Simulation summary

pristine Cu(111), O atom (bonded to C, and to Cu of the surface; accepting an H bond from O) of intact adsorbed acetylacetone (enol), coverage 1.14 per nm² by r²SCAN ΔSCF on r²SCAN+rVV10 geometries (remark: not checked against measurements) => core-level O 1s binding-energy shift (relative to O bonded to C in gaseous Hacac, after adding the adsorbate-free surface's work function) -1.03 eV, initial-state part of the O 1s shift (relative to O bonded to C in gaseous Hacac, after adding the adsorbate-free surface's work function) 1.63 eV, final-state (screening) part of the O 1s shift (relative to O bonded to C in gaseous Hacac, after adding the adsorbate-free surface's work function) -2.66 eV
vacant O site in a stack of non-crystalline HfO2 between Pt(111) contacts, 9.4 Å from the electrode's outer plane at interface 1, in the amorphous HfO2, at a site bonded to 4 Hf, 9.9×10¹³ per cm² by LAK (remark: one site in one model; run without spin) => charge state at the electrode Fermi level 2 e, Bader electrons gained by the electrode from the defect 0.93
gas-phase reaction B(NEtMe)3 → B(NHMe)(NEtMe)2 + C2H4 by PBE0-D3(BJ) => transition-state imaginary wavenumber (magnitude) 642 cm^-1, C-H distance of the breaking bond at the TS 1.774 Å, N-C distance of the breaking bond at the TS 1.575 Å, transition-state N-H bond length (bond being formed) 1.112 Å
the gas-phase oxygen transfer Ru(chd)(CO)2 + N2O → RuO(chd)(CO)2 + N2, chd: 1,3-cyclohexadiene by PW6B95-D3(BJ)//ωB97X-D3(BJ) (remark: the same calculation in ωB97M-V missed its lab check on transition metals' reaction enthalpies; a species has a lower, rearranged form) => ΔHr(T = 298 K) -99.2 kJ/mol
gaseous NiOBr⁻, triplet, anion of: bromooxonickel by PBE0-D3(BJ)//ωB97X-D3(BJ) (remark: the singlet is spin-contaminated, so the true gap is probably about twice this) => relative electronic energy of the singlet (triplet = 0) 0.48 eV
Mo (molybdenum) [#229], Cu_Mo at the unstable stacking fault along the 1/2[1-11] slip path on (110) by r2SCAN meta-GGA (remark: not checked against measurements) => E_seg at the site nearest the fault plane, negative for binding -0.738 eV, Δγ per 1% of sites (dilute random solution estimate) -36.1 mJ/m²
interstitial H near the interface of amorphous SiO2 on amorphous InGaZnO4 (model 2), 3.5 Å into the amorphous InGaZnO4 from interface 2, bonded to 1 O at charge +1, bonded to 1 Ga + 1 In at charge -1 by r2SCAN meta-GGA (remark: one site in one model; not converged with the cell's size; a charge may be bound only by the small cell; its depth differs with its charge; the same calculation in HSE06 missed its lab check) => effective correlation energy U (negative for negative-U behavior), charge state 0 -4.74 eV
fragmentation of gas-phase SiF(OH)⁺ to OH⁺ and neutral SiF by ωB97M-V//ωB97X-D3(BJ) (remark: not checked against measurements) => energy of dissociation at 0 K 8.62 eV
wurtzite GaN doped with Ti (12.5% of cation sites), charge-compensated by cation vacancies (4.17% of cation sites), stress-free, one quasi-random Ga40Ti6N48 cell by HSE06 hybrid DFT (remark: not checked against measurements) => √(C33^D/ρ) 7.65 km s⁻¹
the reaction Ta(HBr)(NH2)Br3* → Ta(NH2)Br3* + HBr* on N-terminated ε-TaN(10-11) by RPBE//rev-vdW-DF2 (remark: this method puts whole depositions too far uphill) => reaction energy E_rxn, non-interacting separate adsorbates -0.59 eV
amorphous Si4O5N2, reaction Si-O + HF → Si-F + H-O of one molecule with one Si-O bond, mean over 3 typical bonds by PBE0-D3(BJ) on r²SCAN+rVV10 geometries (remark: barely checked against measurements; a learned potential made the glass; probably about 0.2 eV too low, to judge by coupled cluster on molecules; at some sites the attacked bond doesn't fully break; at some sites a higher saddle may lie on the way) => transition-state energy relative to the gas-phase molecule and pristine glass 1.20 eV, Ea (from the molecule's lowest state next to the bond) 1.54 eV
Al(CH3CH(CH2)CH3)2Br* → Al(CH3CH(CH2)CH3)2* + Br* on the Al-terminated Al3Ta(110) surface by RPBE//rev-vdW-DF2 (remark: the top lies below the separated reactants or products) => activation energy from the adsorbed reactant 0.13 eV, apparent activation barrier, referenced to the gas-phase reactant -0.07 eV